DFT results

| Formula | Symmetry | System | Theory | Remark | Result |
|---|---|---|---|---|---|
| monoclinic TiGe2 (titanium digermanide) | P21/m, #11 | - | PBEsol+DMFT | - | largest long-lived d-shell local moment in the paramagnetic state 0.073 μB; maximum equal-time d-shell moment 1.631 μB; quasiparticle mass enhancement 1.125 |
| rhombohedral Ti6NO | R-3, #148 | - | PBEsol+DMFT | - | largest long-lived d-shell local moment in the paramagnetic state 0.092 μB; maximum equal-time d-shell moment 1.613 μB |
| trigonal AlTa2Zr3C2 | P3m1, #156 | (11-20) facet, 4.7 Å film | SevenNet-0 (machine-learned potential) | - | γ_surf 2.04 J/m^2 |
| rhombohedral Ti2Hf5C3N4 | R3m, #160 | Zr_Hf (site 5 of 5), 20% Zr | PBEsol | - | density of states within about 0.4 eV of the Fermi energy 0.274 states/eV per atom |
| orthorhombic BaSeS | Cmcm, #63 | - | rVV10 | without LO-TO splitting | ω_max(Γ) 344 cm-1 |
| orthorhombic W3VN4 | Pmm2, #25 | Mo_W (site 1 of 3), 1 in 12 | r²SCAN+SOC | doubtful: it includes the strain energy of another functional's geometry | energy of substitution -0.59 eV |
| cubic RuCaSrH6 | F-43m, #216 | - | r²SCANh | - | theoretical Eg 3.54 eV |
| orthorhombic Co4IrRu | Amm2, #38 | - | PBEsol | - | magnetic moment per atom 0.96 Bohr magnetons per atom |